DFT results

Within r2SCAN, Te on Se's site in MgZn3Se4 (P-43m) (an ordered alloy) is found to have a Bader charge on Te for defect charge state q = 0 of -0.85 e.